## Cu<sub>2</sub>CsCl<sub>2</sub>I in #11, (100) surface, 21.2 Å film
HSE results
calculated bandgap: 3.5 eV

## Ti<sub>5</sub>Se<sub>4</sub> in #87, (001) surface, 3.4 Å film
r2SCAN+SOC results
remark: doubtful: the gap is so narrow that the bands may be crossed or inverted
calculated bandgap: 0.1 eV

## Ir<sub>2</sub>Si in #62, (100) surface, 13.1 Å film
HSE results
calculated bandgap: 0.0 eV

## SiGe in #11, (010) surface, 3.9 Å film, hydrogen-capped
HSE results
calculated bandgap: 2.8 eV
observed: Si0.5Ge0.5 (alloy, amorphous): optical gap = 1.43 eV (film, hydrogenated a-Si,Ge:H, about 50 at.% Ge, magnetron sputtered, Tauc plot)

## GaInTi<sub>6</sub>Se in #216
HSE results
remark: doubtful: the gap is so narrow that the bands may be crossed or inverted
calculated bandgap: 0.1 eV

## PtCo<sub>4</sub> in #87, (110) surface, 8.0 Å film
GGA-PBEsol results
calculated bandgap: 0.0 eV

## AuNb<sub>2</sub>, (100)-oriented film, about 8 Å thick
AM05 results
calculated bandgap: 0.0 eV

## PtNi in #141, (001) surface, 9.5 Å film
DFT-LDA results
calculated bandgap: 0.0 eV
observed: bulk Pt0.5Ni0.5 (alloy, disordered fcc, Fm-3m): band gap = 0 eV (a metal, no gap)